Simulation summary

## Ruddlesden-Popper phase Sr₃Ti₂O₇ with 2 La-for-Sr and 2 Sc-for-Ti substitutions per 2 formula units, lowest arrangement found, stress-free, space group P-1, the ideal Ruddlesden-Popper cell's axes a ≤ b
r²SCAN+rVV10 results
remark: this method missed its lab check
soft-mode share of the ionic permittivity along c: 0.18

## anatase polymorph of TiO₂ with substitution of 1 Ti by Be and 2 O by F in every 8 formula units, lowest arrangement found, stress-free, space group P1, the ideal anatase cell's axes a ≤ b
LDA results
remark: the same calculation in r2SCAN+rVV10 missed its lab check; the cell is polar, so this may be a frozen ferroelectric's response
soft-mode share of the ionic permittivity along c: 0.12